r²SCAN+rVV10 predicts that MoCl5 adsorbed on a full inhibitor layer of thiophene (bound by thiophene → C4H4S*; 2.7 per nm²), less one molecule per cell, on bare tungsten(110) (supercell area of 1.48 nm²) has a shortest distance from the molecule's Cl to the surface's W of 2.47 Å, a height of the precursor's Mo above the undisturbed layer's top heavy atom of 0.5 Å and a net Bader charge of the adsorbed molecule of -1.59 e.